First-principles data

Q: What does r2SCAN+rVV10 give for yttrium sesquibromide (C2/m)?
A: The density of states effective mass for electrons is 4.1 m_0, the effective density of states for electrons at room temperature is 2.1e+20 cm^-3, the CB1–CB2 separation is 0.01 eV, the effective mass (holes) is 5.6 m_0, the density-of-states mass md* for holes is 8.8 m_0 and the effective density of states in the valence band at room temperature is 6.5e+20 cm^-3.